Simulation summary

monoclinic Sr3Ga2O6 (No. 4)
functional: DFT-r2SCAN
D_calc: 4.65 g/cm3
decomposition energy (negative if stable): 48 meV per atom
energy of cohesion: 5.15 eV/atom

zinc-blende CrAs
functional: DFT-r2SCAN
largest site-resolved magnetic moment: 3.07 μB
volume magnetization μ0M: 0.78 T
abs((N_↑ − N_↓)/(N_↑ + N_↓)) at EF: 100 %
energy advantage of parallel spin alignment over the best alternative arrangement: 258.5 meV per magnetic atom
observed: saturation magnetisation 0.704 T (zincblende); CrAs (MnP type, Pnma): ordered moment 1.67 μB (for Cr, double-helix order)

orthorhombic Ag3PSe4 (No. 31)
functional: DFT-HSE06
calculated smallest direct gap: 1.55 eV
calculated fundamental gap including spin–orbit effects: 1.41 eV

orthorhombic YSBr (No. 59)
functional: r2SCAN+D4
sliding barrier ΔE_slide: 4.02 meV/Å²
sliding barrier ΔE_slide (larger value if there are two inequivalent gaps): 4.02 meV/Å²

cubic TiCo7 (No. 225)
functional: DFT-r2SCAN
magnetic moment: 1.32 μB/atom

Ti2CAs (P63/mmc)
functional: DFT-r2SCAN
shear modulus: 79 GPa
modulus of elasticity: 208 GPa

tetragonal ThN (No. 129)
functional: DFT-r2SCAN
remark: the magnetic order is undecided
magnetic moment: 0.30 μB/atom

triclinic Zn7Hf8SbF48 (No. 2)
functional: DFT-r2SCAN
enthalpy of formation: -3.45 eV/atom

orthorhombic LiNiSnO4(001) slab (No. 74)
functional: DFT-r2SCAN
remark: may be polar
specific surface energy: 1.13 J/m²

trigonal Al2Ge2O7 (No. 162)
functional: DFT-HSE06
calculated smallest direct gap: 5.85 eV
calculated fundamental gap including spin–orbit effects: 5.82 eV

Co2RuPb3 (Pmma)
functional: DFT-r2SCAN
particle elongation (Gibbs–Wulff construction): 1.04
flatness of the equilibrium crystal shape: 1.21
area fraction of the dominant facet family in the Wulff shape: 36 %
Wulff-shape surface energy Σγ_hkl A_hkl/ΣA_hkl: 0.696 J/m²
formation energy of a 5-nanometer particle: 0.458 eV/atom
Wulff shape sphericity Ψ: 0.94

scheelite-type CaMoO4
functional: DFT-r2SCAN
shear modulus: 41 GPa
modulus of elasticity: 105 GPa
observed: shear modulus 40 GPa (tetragonal, single crystal, 298 K, Hill average of single-crystal constants, adiabatic, ultrasonic pulse), Young's modulus 103 GPa

orthorhombic GdPd2Ga(001) slab (No. 62)
functional: DFT-r2SCAN
specific surface energy: 1.33 J/m²

Ba2CdBr6 (P21/c)
functional: DFT-HSE06
calculated smallest direct gap: 4.65 eV

Pb2ZrTiO6 (P4mm), (211) surface
functional: DFT-r2SCAN
specific surface energy: 0.96 J/m²

marcasite RuP2(101) slab
functional: DFT-r2SCAN
work function φ: 4.97 eV

hexagonal KMo3Se3 (No. 176)
functional: DFT-r2SCAN
enthalpy of formation: -0.84 eV/atom

hexagonal InZr3N2 (No. 194)
functional: DFT-r2SCAN
surface energy γ of the lowest-energy face in its most stable termination at the nitrogen-rich limit: 1.57 J/m²
work function Φ for the most stable facet and termination at the N-rich limit: 3.40 eV

monoclinic MgCoGe2O6 (No. 15)
functional: DFT-r2SCAN
largest site-resolved magnetic moment: 2.56 μB
volume magnetization μ0M: 0.00 T
energy advantage of parallel spin alignment over the best alternative arrangement: -44 meV per magnetic atom

tetragonal Ba3In2O6 (No. 139)
functional: DFT-r2SCAN
self-trapped hole level depth: 0.86 eV
self-trapping energy EST of a hole: 0.19 eV

MgHg3Se4 (P-43m)
functional: r2SCAN+rVV10
average volume per atom: 28.2 A^3/atom

V4Ga2N (I41/amd), neutral N vacancy
functional: DFT-r2SCAN
vacancy-induced Δμ_tot: -3.75 μB

tetragonal CuGa2O4 (No. 141)
functional: r2SCAN+U
shear modulus: 76 GPa
modulus of elasticity: 201 GPa

orthorhombic Hf3Co (No. 63)
functional: DFT-r2SCAN
D_calc: 12.87 g/cm3
decomposition energy (negative if stable): 49 meV per atom
energy of cohesion: 6.11 eV/atom
total density of states (TDOS) at EF: 0.97 per eV per atom

orthorhombic K2AgVS4 (No. 70)
functional: an optimally tuned hybrid (PBE-based, with a spin-orbit correction)
calculated direct–fundamental bandgap difference (optimally tuned hybrid functional): 0.08 eV

monoclinic LiAuI4 (No. 14), neutral V_I defect
functional: r2SCAN+rVV10
vacancy-induced Δμ_tot: 1 μB

trigonal Al2IrO6 (No. 150)
functional: DFT-r2SCAN
magnetic moment: 0.00 μB/atom

monoclinic Lu12NbSb3O28 (No. 12)
functional: r2SCANh
calculated fundamental gap including spin–orbit effects: 4.11 eV
D_calc: 9.04 g/cm3
decomposition energy (negative if stable): 9 meV per atom

monoclinic CoHF3 (No. 14)
functional: r2SCAN+U
enthalpy of formation: -2.05 eV/atom

Cr3BO6 (Pnma)
functional: DFT-r2SCAN
remark: the magnetic order is undecided
largest site-resolved magnetic moment: 2.31 μB
volume magnetization μ0M: 0.00 T
energy advantage of parallel spin alignment over the best alternative arrangement: -36 meV per magnetic atom

monoclinic NaV3O8 (No. 11)
functional: DFT-HSE06
calculated E_gap: 3.00 eV

Cu2CdSnTe4 (I-42m), (001) surface, slab: large
functional: r2SCAN+rVV10
adsorption energy of S from the exchange-correlation functional chosen for this run: 0.67 eV